TM predicts that tetragonal Cu1 Ga1 Ti4 (I422) has a density of states within about 0.2 eV of the Fermi level of 1.331 states/eV per atom.

Measurements on Cs2AgBiBr6 (Fm-3m) find a band gap of 2.19 eV (double perovskite). PBEsol predicts that Cs₂AgBiBr₆ double perovskite has a calculated band gap of 1.10 eV.